r²SCAN run on Cu substituting for Al at the Σ9 (221)[1-10] symmetric tilt grain boundary in CsCl-type RuAl, substituting for Al 1.7 Å from the boundary plane, one solute atom per 0.80 nm² (remark: not checked against measurements) finished: segregation energy from substitutional solution in the RuAl bulk (negative when the solute is bound) = -0.37 eV